Simulation summary

PBE-D4 predicts that Cu on framework B in siliceous OFF zeolite with 4 Ge has a BE of N<sub>2</sub> of 82.9 kJ mol⁻¹, a BE of CO<sub>2</sub> of 46.2 kJ mol⁻¹, a density of 1.96 g cm⁻³ and a pore limiting diameter of 5.8 Å.